Calculated properties

Formula & Space group & System & Method & Remark & Result \\
\hline
Si(100)-(2×1) with one OH and one H coadsorbed on each dimer in a non-alternating arrangement along the row & - & S atom (in Cl2S, which has no bond to the surface; bonded to 2 Cl) of reacted SOCl2 (split into Cl2S (with no bond to the surface) and O (on Si)), at a coverage of 0.85/nm² & r2SCAN ΔSCF on r2SCAN+rVV10 geometries & not checked against measurements; the surface is metastable, as it has a lower form; other products may be lower; less sure, as electrons probably drifted into a level that the hole pulls down; a charge-transfer final state, so the main line may lie higher & core-level S 2p3/2 binding-energy shift (relative to S bonded to O and 2 Cl in gaseous SOCl2) -5.57 eV; final-state (screening) part of the S 2p3/2 shift (relative to S bonded to O and 2 Cl in gaseous SOCl2) -2.81 eV \\
amorphous InZnO_x (In/Zn = 2/1) & - & O atom (bonded to 2 In and 2 Zn; 3.13 Å from the defect) at an O vacancy holding two H (charge 0; as two H on metals; the missing O was bonded to 4 In; nearest metals In at 1.9 Å, In at 2.1 Å, In at 2.4 Å, In at 2.6 Å and In at 3.4 Å) & r2SCAN & such values missed their lab check; a learned potential made the glass & quadrupole coupling C_Q of ¹⁷O 2.25 MHz; field-gradient asymmetry η 0.70 \\
F-43m GaP host with sulfur incorporated at 1.56% of the phosphorus lattice positions (3.9×10²⁰ cm⁻³) & - & periodic arrangement of neutral dopant atoms, cell size and shape as in the undoped r2SCAN bulk & r2SCAN & the same calculation in HSE06 missed its lab check & change from spin-orbit coupling in the optical effective mass (undoped host with as many electrons in rigid bands) 0.0 % \\
adsorbate-free Pt(111) surface & - & ordered monolayer of the phosphonic acid C4H11O3P (R-PO(OH)2 → RPO3* + H2, R = butyl), areal density 4.28 nm⁻², 2-molecule supercell & rev-vdW-DF2 & this kind of calculation missed its lab check; such tilts were far too large & mean tilt of the tails from the surface normal 42.5 degrees \\
the reaction Sc(MeCp)3* → Sc(cyclo[C(CH2)CHCHCHCH])(MeCp)2* + H* on Al/Sc-terminated Al3Sc(111) precovered with 6.9 CH3 per nm² & - & 2.03 nm² cell & harmonic transition-state theory on RPBE//rev-vdW-DF2 & the surface itself rearranges; the layer rearranges into a higher form than its reference, and a lower one may exist; may be too fast, as any rise to the separated fragments isn't counted; the reactant is unbound in this method, so this means little & log10 of the forward rate constant in s⁻¹ (200 °C) -13.0; log10 of the forward rate constant in s⁻¹ (300 °C) -8.7; log10 of the forward rate constant in s⁻¹ (400 °C) -5.6 \\
bixbyite Y2O3 & - & Cu(Y) center, at the Y site with 6 O neighbors (average distance 2.28 Å), spin moment 2 μB in the 0 charge state and 1 μB in the -1 charge state, with the 0 charge state in a metastable structure & DD-r2SCAN & such values missed their lab check & emission width at 0 K (electron capture at charge 0) 0.56 eV \\
otherwise unpassivated InSb(110) surface & - & reaction Cl* + H* → HCl(g) (recombinative desorption) at two top atoms that face each other across a trough (In-Cl and Sb-H), periodic surface cell, 1.80 nm² & r2SCAN+rVV10 & - & Bader charge of the reacting In atom at the transition state 0.65 e; Bader charge of the reacting Sb atom at the transition state -0.40 e; Bader charge of the reacting H atom at the transition state 0.14 e; Bader charge of the reacting Cl atom at the transition state -0.55 e \\
CdF2(111) slab & - & reaction Cd* + 2 F* + 2 SiCl4(g) → Cd vacancy + CdCl2(g) + 2 SiFCl3(g) at a top Cd atom (originally bonded to 7 F), 1.50 nm^2 surface supercell & rev-vdW-DF2//r2SCAN+rVV10 & r2SCAN+rVV10 missed its lab check on which materials etch & overall reaction energy per atom removed 1.27 eV \\
a-Al2O3/a-InGaZn4O7 stack & - & O atom (bonded to 1 Al at 1.72 Å and 2 Zn at 1.89 to 1.90 Å; bonded to the added Zn; 0.3 Å into the amorphous InGaZn4O7 from the interface) at Zn on Al's site (charge -1; 0.2 Å into the amorphous InGaZn4O7 from the interface) in a stack & r2SCAN ΔSCF on HSE06 geometries & atoms' shifts narrowly missed their lab check; one small model of the interface & core-level O 1s binding-energy shift (relative to the mean line inside the amorphous InGaZn4O7 without the defect) -0.58 eV \\
YAG (Y3Al5O12) & Ia-3d, #230 & Li(i) center & DD-RSH-CAM & a lower state may be missing; a further charge may be stable; this method missed its lab check & highest stable charge 1 e; lowest stable charge 0.00 e \\
RhAl & Pm-3m & dissolved Cr, rich limits set by the pure elements or spontaneous vacancies, ignoring other compounds & PBEsol on r2SCAN geometries & the same calculation in r2SCAN missed its lab check; this route is in doubt & equilibrium activation energy of diffusion by Rh vacancies, from its most stable site (Rh-rich) 7.75 eV; equilibrium activation energy of diffusion by Rh vacancies, from its most stable site (Al-rich) 3.48 eV \\
an O vacancy with added H near the interface of amorphous HfO2 on amorphous Al2O3 & - & 0.1 Å into the amorphous Al2O3 from interface 1 & r2SCAN & one site in one model; a lower structure may be missing; the passivant doesn't stay bonded at the defect; its depth differs with its charge; not checked against measurements & binding energy (positive if bound) relative to interstitial H 4.6 Å into the amorphous Al2O3 (Fermi level at the VBM of amorphous HfO2) 0.49 eV \\
clean (110) surface of W & - & reaction SiCl4 → SiCl3* + Cl* (dissociative adsorption), periodic surface cell, 1.13 nm² & RPBE//r2SCAN+rVV10 & not checked against measurements & adsorption energy before reaction (negative if bound) 0.65 eV; reaction energy (from the separated reactants to the product, at the best site found) -1.78 eV \\
hydroxylated monoclinic HfO2(001), with 7.6 bridging OH per nm², then modified (OH replaced by Br: 3.8 per nm²) & - & recoil ejection of Br from the surface, outward normal impulse on the bromine atom, bound to the surface via 2 hafnium neighbors and recessed 0.87 Å from the highest atom, recoil energy 6.37 eV, one trajectory in a 1.06 nm² cell at 0 K & r2SCAN molecular dynamics & the fragment may still share charge with the slab where its flight was stopped & force pulling the Br back (at 13.3 fs) 2.05 eV/Å; force pulling the Br back (at 28.3 fs) 2.24 eV/Å; force pulling the Br back (at 43.3 fs) 1.93 eV/Å; force pulling the Br back (at 61.3 fs) 1.51 eV/Å; force pulling the Br back (at 82.3 fs) 1.12 eV/Å; force pulling the Br back (at 106.3 fs) 0.79 eV/Å \\
Si2N2O & Cmc21 & Co on Si's site, charge -2, spin 3/2, about C1 symmetry, nucleus: N with 2 Si at 1.65 Å and 1 Co at 1.96 Å, 1.96 Å from the atom with the most spin, the higher in isotropic coupling's size of 2 such & DD-PBE0 on HSE06 geometries & - & isotropic ¹⁴N hyperfine coupling a 4.88 MHz; axial ¹⁴N hyperfine coupling b (A∥ = a + 2b) 0.80 MHz; quadrupole coupling eQVzz/h of ¹⁴N -1.26 MHz; net spin on the atom (in its Voronoi cell) 0.050 electrons \\
vacuum-separated ZrO2 (010) slab containing 6 cation planes and constructed from the non-centrosymmetric orthorhombic structure (space group Pca2_1) & - & polar axis c, 2×1 cell, bare, 1 Ti for Zr per 54 Å² cell, dopants in the middle layers & PBEsol on r2SCAN+rVV10 geometries & not checked against measurements & solution energy (taking up rutile TiO2 and giving off monoclinic ZrO2) 0.052 eV per Ti; magnitude of the change on doping in the vacuum-level step 0.19 eV \\
amorphous In-Ga oxide (In:Ga = 1:2) & - & O atom (bonded to 1 In and 3 Ga; 3.11 Å from the defect) at interstitial H (charge -1; as a hydroxyl; nearest metals Ga at 2.5 Å, Ga at 2.6 Å, In at 2.8 Å, In at 3.0 Å and In at 3.1 Å) & r2SCAN & such values missed their lab check; a learned potential made the glass; metals trap two of the electrons, and in HSE06 such forms are almost never as stable as charge +1; includes a lasting rearrangement of the glass & quadrupole coupling C_Q of ¹⁷O 2.66 MHz; field-gradient asymmetry η 0.39 \\
gaseous C2Cl4 & - & name: tetrachloroethylene & binary-encounter-Bethe (BEB) theory on G0W0 levels//ωB97X-D3(BJ) & not checked against measurements & electron-impact ionization rate coefficient (Maxwellian electrons, kT = 2 eV) 3.4e-16 m³/s; electron-impact ionization rate coefficient (Maxwellian electrons, kT = 3 eV) 3.1e-15 m³/s; electron-impact ionization rate coefficient (Maxwellian electrons, kT = 5 eV) 2.1e-14 m³/s; electron-impact ionization rate coefficient (Maxwellian electrons, kT = 10 eV) 1.2e-13 m³/s \\
substitutional Ti at the Σ5(310)[001] symmetric tilt grain boundary in fcc Cu & - & one Ti per 0.20 nm² of grain boundary, 0 K tensile test along the boundary normal without Poisson contraction, 40-site bicrystal, smallest width 3.6 Å, boundary separation 12 Å, strain referenced to the pristine bicrystal length, tensile positive & RPBE & - & normal stress (at 0% strain) -0.7 GPa; normal stress (at 3% strain) 3.5 GPa; normal stress (at 6% strain) 7.2 GPa; normal stress (at 9% strain) 10.3 GPa; normal stress (at 12% strain) 12.7 GPa; normal stress (at 15% strain) 14.5 GPa \\
pristine (010) surface of β-Ga2O3 & - & ordered monolayer of the phosphonic acid C10H6F17O3P (R-PO(OH)2 → RPO3H* + H*, R = 1H,1H,2H,2H-perfluorodecyl, H* on a surface anion), areal density 2.91 nm⁻², 2-molecule supercell & rev-vdW-DF2 & this kind of calculation missed its lab check; protons moved, so the layer isn't quite the equation's product; includes a rearrangement of the surface & monolayer thickness (from the uncoated surface's top atom to the molecules', not counting H) 12.8 Å \\
AlN & F-43m, #216 & under (111)[11-2] shear, all other stress components relaxed & HSE06 on r2SCAN geometries & on a coarse k-mesh that may miss the band edges & band gap (at r2SCAN's highest stress) 4.23 eV \\
HCOOH* → HCOO* + H* on Mo(321) precovered with 10.8 F/nm² & - & cell cross-section 1.11 nm^2 & harmonic transition-state theory on rev-vdW-DF2 & this method missed its lab check on clean surfaces' barriers & log10 of the forward rate constant in s⁻¹ (200 °C) 7.6; log10 of the forward rate constant in s⁻¹ (300 °C) 8.6; log10 of the forward rate constant in s⁻¹ (400 °C) 9.3; log10 of the backward rate constant in s⁻¹ (300 °C, per site at unit coverages) 3.3 \\
alpha-Al2O3 & - & La(Al)–Cu(i) center, q = +3, S = 1, approximate C1 symmetry & HSE06 & - & net spin on all the Al atoms -0.01 electrons; net spin on all the Cu atoms 1.00 electrons; net spin on all the La atoms 0.00 electrons; net spin on all the O atoms 1.01 electrons \\
reaction Ni(iPr-amd)2(g) + 3 AlH3(N(CH3)3)(g) → NiAl3(s) + 2 CH3CH(CH3)NC(CH3)NC(CH3)CH3(g) + 3 N(CH3)3(g) + 11/2 H2(g) & - & iPr-amd: N,N'-diisopropylacetamidinate & rev-vdW-DF2 & this method missed its lab check, putting depositions too far uphill & electronic reaction energy -0.82 eV; reaction free energy with each gas at 1 bar (200 °C) -5.51 eV; reaction free energy with each gas at 1 bar (300 °C) -6.38 eV; reaction free energy with each gas at 1 bar (400 °C) -7.25 eV \\
cubic CaF2 & - & O(F)–F(i) center, charge -1, C3v symmetry, local vibrational mode: the 2nd highest of 3, 2-fold degenerate & r2SCAN & may lie within the host's longitudinal optical band & share of the mode's kinetic energy (on an F 2.47 Å from the defect's F, the highest in share of 3 such) 0.24; share of the mode's kinetic energy (on the defect's F) 0.15; share of the mode's kinetic energy (on an F 2.47 Å from the defect's F, the 2nd highest in share of 3 such) 0.15; share of the mode's kinetic energy (on an F 2.47 Å from the defect's F, the 3rd highest in share of 3 such) 0.15; share of the mode's kinetic energy (on an F 2.57 Å from the defect's F, the higher in share of 2 such) 0.03; share of the mode's kinetic energy (on an F 2.57 Å from the defect's F, the lower in share of 2 such) 0.02 \\
amorphous mixed oxide of indium, gallium and zinc in the atomic proportions 3:1:1 & - & O atom (bonded to 3 In; 2.87 Å from the defect) at an O vacancy holding two H (charge 0; as two H on metals; the missing O was bonded to 1 In and 2 Ga; nearest metals Ga at 2.0 Å, Ga at 2.2 Å, In at 2.7 Å, In at 3.4 Å and In at 3.6 Å) & r2SCAN & such values missed their lab check; a learned potential made the glass & quadrupole coupling C_Q of ¹⁷O 3.56 MHz; field-gradient asymmetry η 0.74 \\
initially bare Al(100), after adsorbing 0.8 S per nm² & - & reaction 1/2 S2(g) → S(surface), 1.27 nm² cell & RPBE//r2SCAN+rVV10 & r2SCAN+rVV10 missed its lab check & mean reaction energy (from zero up to this coverage) -2.06 eV \\
amorphous GaZnO_x (Ga/Zn = 2/1) & - & O atom (bonded to 2 Ga and 1 Zn; 3.74 Å from the defect) at interstitial H (charge -1; as a hydroxyl; nearest metals Ga at 2.4 Å, Ga at 2.4 Å, Ga at 2.6 Å, Ga at 2.9 Å and Ga at 3.0 Å) & r2SCAN & such values missed their lab check; a learned potential made the glass; metals trap two of the electrons; includes a lasting rearrangement of the glass & quadrupole coupling C_Q of ¹⁷O 5.69 MHz; field-gradient asymmetry η 0.70 \\
α-cristobalite SiO2(101) surface with 4.9 NH2 groups per nm² & - & Br atom (no bond to the surface; accepting 2 H bonds from N) of reacted HBr (split into Br (with no bond to the surface) and H (on N)), at a coverage of 0.61/nm² & PBEsol ΔSCF on r2SCAN+rVV10 geometries & its lab check passed, but had no case like this; one of several forms of this termination; the surface is metastable, as it has a lower form; other products may be lower & core-level Br 3d5/2 binding energy (from the vacuum level of the adsorbate-free surface, calibrated to one measured line) 71.54 eV \\
zb ZnO with 8.33% anion substitution by S & - & unstrained Zn48O44S4 supercell & r2SCAN & not checked against measurements & energy relative to the wurtzite phase 18.9 meV per formula unit \\
β-Si3N4(0001) surface with 6.0 NH2/nm² and 6.0 NH/nm² & - & reaction N-H* + N-Ta(NH2)4* → (N)2Ta(NH2)3* + NH3 (condensation; following N-H* + TaCl5 → N-TaCl4* + HCl and then N-TaCl4* + NH3 → N-TaCl3(NH2)* + HCl and then N-TaCl3(NH2)* + NH3 → N-TaCl2(NH2)2* + HCl and then N-TaCl2(NH2)2* + NH3 → N-TaCl(NH2)3* + HCl and then N-TaCl(NH2)3* + NH3 → N-Ta(NH2)4* + HCl; the grafted Ta is bonded to one NH of the surface), slab area 1.50 nm² per cell & rev-vdW-DF2//r2SCAN+rVV10 & not checked against measurements; may be largely strain & activation barrier 1.08 eV; reverse barrier (from the adsorbed products) 0.55 eV \\
amorphous mixed oxide of indium, gallium and zinc in the atomic proportions 3:1:2 & - & Ga atom (neighbours O at 1.94, 1.95, 1.99 and 2.01 Å; H at 1.65 Å; nearest metal Ga at 2.97 Å; 1.65 Å from the defect) at an O vacancy holding one H (charge 0; as H on metal; the missing O was bonded to 2 In and 1 Ga; nearest metals Ga at 1.8 Å, In at 2.4 Å, In at 2.5 Å, Ga at 3.1 Å and Zn at 3.2 Å) & LAK on r2SCAN geometries & a learned potential made the glass; it may ionize in a larger cell; this form is never the stable one in HSE06 & net s spin on the atom (in its PAW sphere) 0.013 electrons; net p spin on the atom (in its PAW sphere) 0.021 electrons; net d spin on the atom (in its PAW sphere) 0.004 electrons \\